Computed values

At the r2SCAN level, orthorhombic LaCe2Pd4Si4 [Immm] shows a formation energy of -0.96 eV/atom.
At the r2SCAN level, tetragonal CaMgNiGe2 [I-4m2] shows a formation energy of -0.45 eV/atom.
At the r2SCAN level, hexagonal SrAu2 [P6/mmm] shows a formation energy of -0.79 eV/atom.
At the r2SCAN level, monoclinic Ca2MgPd2 [C2/c] shows a formation energy of -0.65 eV/atom.